Computed values

We ran r2SCAN+SOC on the (010) face of orthorhombic Mg<sub>2</sub>LaPt (Cmcm) (film thickness 5.2 Å) (remark: doubtful) and found that its density of electronic states g(E) within roughly 0.2 eV on either side of the Fermi level is 0.699 states/eV per atom. When tetragonal LaIrGe<sub>2</sub>Si (I4mm) is calculated with MS0, the density of electronic states g(E) within roughly 0.2 eV on either side of the Fermi level is 0.314 states/eV per atom. We ran HSE12s on hexagonal PtPd<sub>5</sub> (P-6m2) and found that its density of electronic states g(E) within roughly 0.2 eV on either side of the Fermi level is 1.553 states/eV per atom. When a (010) film of La3Pd3Ge (about 9 Å thick (on the ordered crystal's own axes), with Lu for the outermost La) is calculated with r2SCAN, the density of electronic states g(E) within roughly 0.2 eV on either side of the Fermi level is 0.645 states/eV per atom. When MgTiZn2 (Fm-3m) is calculated with r2SCAN+D3(BJ), the density of electronic states g(E) within roughly 0.2 eV on either side of the Fermi level is 0.481 states/eV per atom and the ⟨v<sub>F</sub>⟩ is 3.814 10⁵ m/s. When the (100) face of orthorhombic La<sub>2</sub>Al<sub>2</sub>Ge (Cmcm) (film thickness 8.2 Å) is calculated with r2SCAN (remark: doubtful: the cells may differ in a second way, such as a distortion that only some of them made, so their differences needn't come from the stated change), the density of electronic states g(E) within roughly 0.2 eV on either side of the Fermi level is 0.493 states/eV per atom. We ran r2SCAN on the (110) face of cubic Rh<sub>2</sub>ZnGe (Fm-3m) (film thickness 10.6 Å) and found that its density of electronic states g(E) within roughly 0.2 eV on either side of the Fermi level is 0.358 states/eV per atom. When the (100) surface of YCo2Si2 (I4/mmm) (3.8 Å film) is calculated with PBEsol, the density of electronic states g(E) within roughly 0.2 eV on either side of the Fermi level is 0.944 states/eV per atom.